| crystal | symmetry | theory | remark | result |
|---|---|---|---|---|
| tetragonal Pt3LaSi | P4mm | DFT (r2SCAN) | - | resistivity times mean free path along worst axis 15.4 ×10⁻¹⁶ Ω m² |
| tetragonal Rh5CrP | P4/mmm | DFT (r2SCAN) | - | formation energy -0.4 eV per atom |
| orthorhombic RhPS | Pca21 | DFT (r2SCAN) | - | field gradient Vzz (Rh) -2.65 ×10²¹ V/m²; field gradient's asymmetry (Rh) 0.58; field gradient Vzz (P) 9.46 ×10²¹ V/m²; field gradient's asymmetry (P) 0.02; field gradient Vzz (S) 8.55 ×10²¹ V/m²; field gradient's asymmetry (S) 0.03 |
| triclinic Sn2Pd13 | P-1 | DFT (r2SCAN) | - | states at Fermi level with spin-orbit coupling 0.74 per eV per atom |
| BaZnCr2O8 | R-3 | DFT (r2SCAN) | - | energy above hull 29 meV/atom; cohesive energy 4.92 eV/atom; density 4.51 g/cm³ |
| Hg3Ta2(SO4)F10 | Fdd2 | hybrid DFT (HSE06) | - | calculated least direct gap 3.66 eV; calculated band gap with spin-orbit coupling 3.67 eV; calculated least direct gap with spin-orbit coupling 3.68 eV |
| triclinic C12H17NO2S4 | P-1 | r2SCAN+rVV10 | - | energy above hull 190 meV/atom; cohesive energy 4.44 eV/atom; density 1.58 g/cm³ |
| monoclinic ZnMgBa | C2/m | DFT (r2SCAN) | - | mean Bader charge (Ba) 1.04 e; mean Bader charge (Mg) 0.31 e; mean Bader charge (Zn) -1.35 e |
| monoclinic PtRhLa4Te2 | P2/m | r2SCAN+rVV10 | metallic, and in good metals electrons carry most of the heat | bulk over shear modulus 2.65; longitudinal sound speed 3.58 km/s; transverse sound speed 1.79 km/s; mean sound speed 2.01 km/s; Debye temperature 192 K; minimum lattice thermal conductivity 0.41 W/(m K) |
| tetragonal Rh2NiCr | I4/mmm | DFT (r2SCAN) | - | reflectance (450 nm) 64 %; reflectance (550 nm) 65 %; reflectance (633 nm) 69 %; reflectance (650 nm) 70 % |
| K2CoBr5 | I4mm | hybrid DFT (HSE06) | - | sizes of the largest moments within atomic spheres (Co) 2.28 μB |
| orthorhombic In4PdYb | Cmcm | DFT (r2SCAN) | - | mean Bader basin volume (Yb) 18.6 Å³; mean Bader basin volume (Pd) 22.0 Å³; mean Bader basin volume (In) 24.6 Å³ |
| orthorhombic InY2La | Imm2 | DFT (r2SCAN) | - | resistivity times mean free path along worst axis 33.6 ×10⁻¹⁶ Ω m² |
| orthorhombic Zn3Ni4Sc2 | Cmce | DFT (r2SCAN) | - | colour CIELAB (L*) 81; colour CIELAB (a*) 2; colour CIELAB (b*) 3; colour CIELAB (C*) 4 |
| trigonal Al2Mg2Po5 | P-3m1 | hybrid DFT (HSE06) | - | calculated least direct gap 0.27 eV; calculated band gap with spin-orbit coupling 0.00 eV |
| orthorhombic MoMgSr2N4 | Pmmn | r2SCAN + spin-orbit coupling | - | valence spin splitting 0.00 meV; valence spin splitting coefficient α 0.00 eV Å; conduction spin splitting 0.00 meV; conduction spin splitting coefficient α 0.00 eV Å |
| rhombohedral Mo5W2 | R-3m | DFT (r2SCAN) | - | field gradient Vzz (W) -0.84 ×10²¹ V/m²; field gradient's asymmetry (W) 0.00 |
| C14H10Cl4FeO2S7 | P-1 | r2SCAN+rVV10 | - | field gradient Vzz (Fe) 1.41 ×10²¹ V/m²; field gradient's asymmetry (Fe) 0.27 |
| monoclinic K6AtCl5 | C2/m | r2SCAN+rVV10 | - | mean Bader charge (K) 0.84 e; mean Bader charge (At) -0.76 e; mean Bader charge (Cl) -0.86 e |
| V4OF11 | P-1 | r2SCAN+U | - | electron density of states mass 11 m_e; effective density of conduction states at 300 K 9.2e+20 per cm³; distance to the next conduction band of its spin 0.12 eV; distance to the conduction bottom of the other spin 1.03 eV; hole mass 9.7 m_e; hole density of states mass 4.1 m_e |
| tetragonal Al4ZnFe3 | P4/mmm | DFT (r2SCAN) | - | magnetisation 0.32 T; spin polarisation at Fermi level -43 % |
| trigonal PuCdKCl6 | P-31c | r2SCAN+U | - | volume 32 Å³ per atom |
| monoclinic SrEuCN2Br2 | Cm | hybrid DFT (HSE06) | - | calculated least direct gap 3.27 eV |
| ScHfNiRh | F-43m | DFT (r2SCAN) | - | bulk modulus 154 GPa |